Computed values

Compound, Symmetry, Functional, Spin magnetic moment of Yb [Bohr magnetons]
YbNaP2S6, No. 2, hybrid DFT (HSE06), 0.98